DFT results

* F-terminated amorphous Al₂O₃ (7.2 F nm⁻²), As atom (bonded to 3 H, and to Al of the surface) of intact adsorbed AsH3, adsorbate coverage of 0.90 per nm²: PBEsol ΔSCF on r2SCAN+rVV10 geometries (remark: not checked against measurements; one small patch, and a learned potential made the glass; the surface is metastable, as it has a lower form) core-level As 3d5/2 binding-energy shift (relative to As bonded to 3 H in gaseous AsH3) 1.07 eV